First-principles data

HSE06 run on SrTi(BO3)2 in R-3 finished: calculated smallest direct gap = 5.01 eV, theoretical density = 3.73 g/cm3, energy above the convex hull of competing phases = 6 meV per atom